First-principles data

r²SCAN run on Ga2B4As3Sb3 (P3m1), +2% biaxial strain in the (0001) plane, other dimensions held finished: lowest zone-center optical phonon frequency (negative if imaginary) = 50.52 1/cm